DFT results

compound & space group & case & theory & remark & result \\
\hline
As on Ga's site near the interface of Al2O3 on As-terminated GaAs(001) & - & 8.1 Å into the GaAs from interface 2, the lower As-terminated (001) face of GaAs against Al2O3, at a site bonded to 4 As & TASK & one site in one model; shallow levels aren't counted & stable charge with the Fermi level at the VBM of GaAs 2 e; stable charge with the Fermi level at the CBM of GaAs 0.00 e \\
clean (0001) surface of ruthenium & - & C atom (in C4H9S; bonded to 2 H and 2 C; one of 2 alike) of reacted BuSH (split into C4H9S (on Ru) and H (on Ru)), adsorbed at a surface density of 0.99 × 10¹⁴ per cm² & r²SCAN ΔSCF on r²SCAN+rVV10 geometries & not checked against measurements; other products may be lower & core-level C 1s binding-energy shift (relative to C bonded to 2 H and 2 C in gaseous BuSH, the lower in binding energy of 2 such, after adding the adsorbate-free surface's work function) -1.12 eV; initial-state part of the C 1s shift (relative to C bonded to 2 H and 2 C in gaseous BuSH, the lower in binding energy of 2 such, after adding the adsorbate-free surface's work function) 1.14 eV; final-state (screening) part of the C 1s shift (relative to C bonded to 2 H and 2 C in gaseous BuSH, the lower in binding energy of 2 such, after adding the adsorbate-free surface's work function) -2.26 eV \\
Pd₂Si & #189 & structure type Fe₂P, tensile axis ∥ [0001], other σij = 0 & PBEsol & past the first instability in r2SCAN & true tensile stress (at 12.5% tensile strain) 10.6 GPa; true tensile stress (at 15% tensile strain) 13.0 GPa; true tensile stress (at 17.5% tensile strain) 15.4 GPa; true tensile stress (at 20% tensile strain) 17.7 GPa; true tensile stress (at 22.5% tensile strain) 19.8 GPa; true tensile stress (at 25% tensile strain) 21.5 GPa \\
a-InGaZnO (In:Ga:Zn = 10:1:1) & - & In atom (neighbours O at 2.11, 2.15, 2.18, 2.19, 2.20 and 2.30 Å; nearest metal In at 3.16 Å; 5.14 Å from the defect) at an O vacancy holding one H (charge 0; as H on metal; the missing O was bonded to 2 In and 1 Ga; nearest metals In at 2.1 Å, Ga at 2.2 Å, In at 2.4 Å, Zn at 3.8 Å and In at 3.9 Å) & r2SCAN & a learned potential made the glass; it may ionize in a larger cell; this form is never the stable one in HSE06 & net s spin on the atom (in its PAW sphere) 0.002 electrons; net p spin on the atom (in its PAW sphere) 0.000 electrons; net d spin on the atom (in its PAW sphere) 0.000 electrons \\